Calculated properties

orthorhombic Rh3FeO8 in #71; DFT (r2SCAN); density: 6.83 g/cm³; energy above competing phases: 24 meV/atom; cohesive energy: 4.69 eV/atom; states at Fermi level: 0.36 per eV per atom
tetragonal BiCu2Y5 in #140; DFT (r2SCAN); density: 6.26 g/cm³; energy above competing phases: 2 meV/atom; cohesive energy: 4.25 eV/atom; states at Fermi level: 0.95 per eV per atom
Ti3Cu4Al2 in P-3m1, no spin; DFT (r2SCAN); density: 6.01 g/cm³; cohesive energy: 4.35 eV/atom; states at Fermi level: 0.956 per eV per atom
orthorhombic SrPbO3 in Pnma, no spin; DFT (r2SCAN); density: 7.71 g/cm³; cohesive energy: 4.56 eV/atom; vs observed: SrPbO3 (orthorhombic distorted perovskite, Pnma): density = 7.79 g/cm³
cubic RhBiSe in #198; DFT (r2SCAN); density: 10.18 g/cm³; energy above competing phases: -101 meV/atom; cohesive energy: 3.88 eV/atom; vs observed: density = 10.47 g/cm³ (pyrite type, 298 K, ordered, X-ray density)
triclinic WZr15O32 in #1; DFT (r2SCAN); density: 6.08 g/cm³; energy above competing phases: 24 meV/atom; cohesive energy: 7.45 eV/atom
SnSb2O6 in Pnma, no spin; DFT (r2SCAN); density: 6.34 g/cm³; cohesive energy: 4.26 eV/atom
monoclinic Hf4ON in #14; r2SCAN+rVV10; density: 13.61 g/cm³; energy above competing phases: 28 meV/atom; cohesive energy: 7.40 eV/atom; states at Fermi level: 0.43 per eV per atom
trigonal V3K3O8 in #164; r2SCAN+U; density: 3.25 g/cm³; energy above competing phases: -18 meV/atom
tetragonal ZnNi12Cr3 in #123; DFT (PBEsol); density: 9.00 g/cm³; energy above competing phases: 23 meV/atom; states at Fermi level: 1.11 per eV per atom
tetragonal CuPd6Zr in #123; DFT (r2SCAN); density: 10.87 g/cm³; energy above competing phases: 21 meV/atom; cohesive energy: 4.75 eV/atom; states at Fermi level: 0.65 per eV per atom
monoclinic Ni8Fe in #12; DFT (r2SCAN); density: 9.10 g/cm³; energy above competing phases: 13 meV/atom; cohesive energy: 4.70 eV/atom; states at Fermi level: 0.85 per eV per atom
orthorhombic Cu2GeTeSe2 in #44; DFT (r2SCAN); density: 5.79 g/cm³; energy above competing phases: 11 meV/atom; cohesive energy: 3.40 eV/atom
perovskite GaGdO3; DFT (r2SCAN); density: 8.14 g/cm³; energy above competing phases: 24 meV/atom; cohesive energy: 6.02 eV/atom
tetragonal SmTl9Te6 in #87; r2SCAN+rVV10; density: 8.73 g/cm³; energy above competing phases: -7 meV/atom
cubic Ba4LiSb3O12 in #229; r2SCAN+rVV10; density: 6.67 g/cm³; energy above competing phases: -62 meV/atom; cohesive energy: 5.09 eV/atom
monoclinic TaScO4 in #15; DFT (r2SCAN); density: 7.29 g/cm³; energy above competing phases: 54 meV/atom; cohesive energy: 7.29 eV/atom
monoclinic Fe7Si4O16 in #14; DFT (r2SCAN); density: 4.30 g/cm³; energy above competing phases: 90 meV/atom; cohesive energy: 5.69 eV/atom
rhombohedral BiYO3 in #161; DFT (r2SCAN); density: 7.23 g/cm³; energy above competing phases: 65 meV/atom; cohesive energy: 5.52 eV/atom
orthorhombic TaTiKO5 in #62; DFT (PBEsol); density: 5.16 g/cm³; energy above competing phases: 26 meV/atom
tetragonal HfGeSe in #129; DFT (PBEsol); density: 9.98 g/cm³; energy above competing phases: -77 meV/atom; states at Fermi level: 0.14 per eV per atom; vs observed: density = 9.8 g/cm³ (tetragonal, X-ray density from lattice parameters)
Hf4Co2Cd5 in P2/m; BEEF-vdW; density: 10.39 g/cm³; energy above competing phases: 27 meV/atom; states at Fermi level: 0.61 per eV per atom
ScMg2Ni in Cmcm; DFT (r2SCAN); density: 3.33 g/cm³; energy above competing phases: 66 meV/atom; cohesive energy: 3.20 eV/atom; states at Fermi level: 0.71 per eV per atom
monoclinic Y4Se3S2 in #12; DFT (PBEsol); density: 4.92 g/cm³; energy above competing phases: 37 meV/atom; states at Fermi level: 0.35 per eV per atom
orthorhombic InMg2AsN4 in #31; DFT (r2SCAN); density: 4.79 g/cm³; energy above competing phases: -12 meV/atom; cohesive energy: 4.01 eV/atom
monoclinic BiY3S6 in #11; DFT (r2SCAN); density: 4.94 g/cm³; energy above competing phases: 27 meV/atom; cohesive energy: 5.12 eV/atom
orthorhombic AlZr3O in #63; DFT (r2SCAN); density: 6.10 g/cm³; energy above competing phases: 3 meV/atom; cohesive energy: 6.12 eV/atom; states at Fermi level: 0.48 per eV per atom
cubic ReW3 in #223; DFT (r2SCAN); density: 19.45 g/cm³; energy above competing phases: 36 meV/atom; cohesive energy: 7.83 eV/atom; states at Fermi level: 0.81 per eV per atom
Pt3In2Bi in Cmcm; r2SCAN+rVV10; density: 13.63 g/cm³; energy above competing phases: 10 meV/atom; cohesive energy: 4.86 eV/atom; states at Fermi level: 0.38 per eV per atom
rhombohedral GaRh2Fe2 in #166; DFT (r2SCAN); density: 9.71 g/cm³; energy above competing phases: 103 meV/atom; cohesive energy: 4.95 eV/atom; states at Fermi level: 0.48 per eV per atom
monoclinic SbAsSe3 in #14; r2SCAN+D4; density: 5.14 g/cm³; energy above competing phases: 18 meV/atom
orthorhombic BeFeNb in #74; DFT (PBEsol); density: 7.40 g/cm³; energy above competing phases: 16 meV/atom; states at Fermi level: 0.74 per eV per atom